- the Σ13 (111) twist grain boundary in fcc Cu: r2SCAN + Landauer transport (remark: this method missed its lab check) ASR (area-specific resistance) 0.115 fΩ m², mean probability of electron backscattering at the interface 11.4 %, areal Landauer conductance 0.9890 ×10¹⁵ S/m²
- fluorinated monoclinic HfO2(001), with 7.6 bridging F per nm², after replacing 5.7 O per nm² by 2 F each, 1.05 nm² cell: r2SCAN+rVV10 (remark: from a provisional projection; the starting surface has a lower form) mean back-bond ICOHP before the modification step for surface hafnium that takes up 2 added F (only bonds to fluorine and oxygen that remain intact) -4.05 eV, average ICOHP per intact back bond to F or O on the modified surface, for surface Hf coordinated by 2 added F -4.27 eV
- methylated a-SiO$_2$ representing SiOCH, with surface densities of 2.8 nm⁻² for Si-CH$_3$ and 1.4 nm⁻² for OH, reaction aniline → NHPh* + H* (by N-H scission, opening one of the surface's Si-O bonds), 1.45 nm² surface unit cell: r2SCAN+rVV10 (remark: not checked against measurements; one patch of a glass that a learned potential made; the slab may have a lower form) ΔE$_r$ for forming the adsorbed products from the non-interacting reactants -0.54 eV
- dissociation of TeBr$_2$ into TeBr and Br in the gas phase: ωB97M-V//ωB97X-D3(BJ) (remark: not checked against measurements) bond dissociation energy at 0 K 1.93 eV
- a-Ta$_2$O$_5$ (4.7 OH/nm²), bis(cyclopentadienyl)dimethylhafnium adsorbed, 1.27 nm² surface unit cell: transition-state theory on HSE06-D3(BJ)//r2SCAN+rVV10 (remark: not checked against measurements; one patch of a glass that a learned potential made; the slab has a lower form) molecular desorption activation energy from the local Arrhenius slope at 250 °C 1.45 eV, log10 of the molecular desorption rate constant in s⁻¹ at 150 °C 1.4, log10 of the molecular desorption rate constant in s⁻¹ at 250 °C 4.7, log10 of the molecular desorption rate constant in s⁻¹ at 350 °C 7.0, log10 of the molecular desorption rate constant in s⁻¹ at 450 °C 8.5
- gaseous Cr(acac), name: (acetylacetonato)chromium: ωB97M-V//ωB97X-D3(BJ) Cr 4s contribution to the orbital occupied by the extra electron at the optimized anion geometry 63 %, Cr 3d contribution to the orbital occupied by the extra electron at the optimized anion geometry 12 %, fraction of the relaxed anion's excess-electron orbital outside the occupied free-atom shells 20 %, rms radius of the anion orbital holding the extra electron after geometry relaxation 2.5 Å
- bare TiN(111), ending in Ti, surface N atom (bonded to 6 Ti; 1.1 Å below the surface's top heavy atom; one of 12 alike): r2SCAN ΔSCF on r2SCAN+rVV10 geometries (remark: its lab check passed, but had no case like this) N 1s binding energy (referenced to the Fermi level, calibrated to one measured line) 397.43 eV, N 1s core-level shift with respect to the substrate line 0.22 eV, N 1s BE shift from the substrate line (initial-state part only) 0.15 eV, final-state term of ΔE$_B$(N 1s) relative to the substrate peak 0.07 eV
- amorphous In-Zn oxide (In:Zn = 2:1), In atom (bonded to 5 O; 3.85 Å from the defect) at interstitial H (charge -1; as a hydroxyl; nearest metals In at 2.5 Å, In at 2.8 Å, In at 2.8 Å, In at 3.1 Å and In at 3.4 Å): DFT (r2SCAN) (remark: such values missed their lab check, which had only other elements; a learned potential made the glass; metals trap two of the electrons, and in HSE06 such forms are almost never as stable as charge +1; includes a lasting rearrangement of the glass) ¹¹⁵In quadrupolar coupling constant C_Q 271 MHz, quadrupolar asymmetry parameter η$_Q$ 0.56
- Pt(111) slab, initially bare, with H surface coverage of 22.5 atoms per square nanometre, removal of one surface atom as PtH3(g), surface unit cell of 0.80 nm²: r2SCAN+rVV10 (remark: not checked against measurements; a rebuilt layer, which a real surface needn't reach; an upper bound) energy of removal at the most favourable site found, using surface ligands where any are needed 4.00 eV
- PCl$_3$/α-Al$_2$O$_3$(0001) (clean surface), undissociated, 0.73 molecules/nm²: r2SCAN+rVV10 (remark: not checked against measurements; at best metastable, as a reacted form is lower in r2SCAN+rVV10) E$_{ads}$ (negative for stable adsorption) -0.82 eV
- perovskite SrTiO$_3$ supercell of 4 formula units with 2 Ti replaced by Nb and 1 Sr removed, relaxed to zero stress, lowest-energy configuration sampled, SG C2: r2SCAN+rVV10 (remark: not checked against measurements) proportion of the valence band edge derived from oxygen states 0.98, Ti weight at the conduction band minimum (CBM) 0.58, Nb weight at the conduction band minimum (CBM) 0.36
- InGaZnO4 (R3m) with Lu on 11.1% of the In sites (1.4×10²¹ cm⁻³), crystal with Ga and Zn in separate layers, periodic array of neutral dopants, at the undoped r2SCAN lattice, no spin-orbit coupling: HSE06 on r2SCAN geometries (remark: not checked against measurements) Ω$_{cell}$ × rms electron–dopant matrix element M$_{kk}$′ for k and k′ 0.73 Å⁻¹ apart at 1.51 eV from the band edge 31 eV Å³
- 4H-SiC (P63mc), Cr on Si's site, 4H polytype, charge +1, spin 1/2, on the hexagonal site of Si, about C1 symmetry, nucleus: Si with 4 C at 1.87 to 1.91 Å, 3.1 Å from the atom with the most spin, the lower in isotropic coupling's size of 2 such: hybrid DFT (HSE06) (remark: the isotropic part lacks core polarization) smallest-magnitude principal value of the ²⁹Si hyperfine tensor -11.3 MHz, ²⁹Si A-tensor principal component of second-largest magnitude -12.2 MHz, largest-magnitude principal value of the ²⁹Si hyperfine tensor -15.2 MHz
- LiGe (I4$_1$/a), r2SCAN-relaxed structure: PBEsol + Boltzmann transport with a constant relaxation time (remark: the same calculation in r2SCAN missed its lab check on Hall coefficients for a constant mean free path; a component's sign depends on the scattering that is assumed) normal Hall coefficient at 295 K (low field along a, negative for n-type conduction) -0.109 ×10⁻¹⁰ m³/C, 295 K low-field ordinary Hall coefficient (B along c, electrons negative, holes positive) 20.1 ×10⁻¹⁰ m³/C, ordinary Hall effect (OHE) coefficient averaged over orientations at 295 K (weak field, negative for electrons) 6.63 ×10⁻¹⁰ m³/C
- pair of neutral Be and I atoms in vacuum, collision treated classically, repulsive wall only, lowest state found, as a function of relative translational energy: scalar-relativistic LDA (remark: not checked against measurements; the basis may hold a barely bound electron too tightly) cross section for momentum transfer at an energy of 3000 eV 0.255 Å²
- (10$\bar{1}$4) CoCl$_2$ surface, reaction Co* + 2 Cl* + CH3CN(g) → Co vacancy + CoCl2(CH3CN)(g) at a top Co atom (originally bonded to 5 Cl), surface unit cell of 1.49 nm²: r2SCAN+rVV10 (remark: not checked against measurements) overall reaction energy, normalized per atom removed 1.83 eV
- complex of SiH$_3$SiHCl$_2$ with HN(CH$_3$)$_2$ resulting from gas-phase silyl group transfer between SiH$_3$N(CH$_3$)$_2$ and SiH$_2$Cl$_2$, 2S+1 = 1: ωB97X-D3(BJ) entropy relative to the separated reactants at 298 K and 1 bar -164.6 J/(mol K), bond length d_N–Si of the additional bond between the two reacting species 2.23 Å, MBO of the extra N–Si bond between the two reactants 0.41, sum of Hirshfeld charges on the atoms of the first reactant 0.08 e
- one F atom replacing one O atom in amorphous In-Ga-Zn oxide (In:Ga:Zn atomic ratio 1:1:2), fourfold-coordinated O site, originally 1.92 Å from Ga, 1.94 and 2.03 Å from two Zn, 2.20 Å from In, Fermi level at the bottom of the conduction band, ½F$_2$ and ½O$_2$ as references: hybrid DFT (HSE06) (remark: a learned potential made the glass; not checked against measurements; one site in one model; the ion has left its site, so it's more like an interstitial near a neutral vacancy; includes a lasting rearrangement of the glass) defect formation energy, q = -1 0.78 eV
- bare Ag(111) substrate, ordered monolayer of the thiol C10H5F17S (R-SH → RS* + ½ H2, R = 1H,1H,2H,2H-perfluorodecyl), molecular coverage 3.47 nm⁻², 1 per periodic cell: r2SCAN+rVV10 on rev-vdW-DF2 geometries (remark: this kind of calculation missed its lab check; without the metal adatoms that real thiolates bind; such changes were mostly too negative) WF shift vs. uncoated substrate 1.11 eV
- NH3 adsorbed on Si(100)-(2×1), with one Br on each dimer atom, coverage 0.85 per nm², intact: ωB97M-V//r2SCAN+rVV10 (remark: not checked against measurements) E$_{ads}$ (negative for stable adsorption) -0.19 eV
- aqueous conversion of [Zn(C2H6O2)(H2O)4]²⁺ (octahedral, singlet, ligand bound by 2 alcohol OH, protonated at coordinated alcohol O ×2) to [Zn(C2H6O2)(H2O)5]²⁺ (octahedral, singlet, ligand bound by 1 alcohol OH, protonated at alcohol O and coordinated alcohol O), balanced by liquid water; ligand, in any protonation state: ethylene glycol: PBE0-D3(BJ)/SMD//B3LYP-D4 with no outer waters (remark: not checked against measurements) standard free energy change ΔG° at 25 °C 12.4 kJ mol⁻¹
- gas-phase DEA reaction SbOCl$_2$ + e⁻ → SbOCl + Cl⁻: CCSD(T)//ωB97X-D3(BJ) (remark: not checked against measurements) thermochemical threshold E$_{th}$(0 K) -1.98 eV
- the gas-phase ion-pair formation e⁻ + AlMe(OMe) → Al(OMe)⁺ + CH3⁻ + e⁻: B2GP-PLYP-D3(BJ)//ωB97X-D3(BJ) (remark: not checked against measurements) thermochemical threshold E$_{th}$(0 K) 10.02 eV
- the aqueous cleavage of the W-O bond of WO2(OH)-OWO2OH (a cluster model of WO3) by OH⁻, 4 further explicit waters, etchant at 1 mol/L, hydrolysis: B3LYP-D4/C-PCM (remark: this method missed its lab check; the metal has fewer neighbors than in many solids, so may react far more easily than its film; the metal may hold too few waters; ωB97M-V's barriers on metals are below measured ones; forms with a further bridge, which can be much lower, were left out) free energy rise between the two structures that determine the ωB97M-V barrier (25 °C) 37.2 kJ mol⁻¹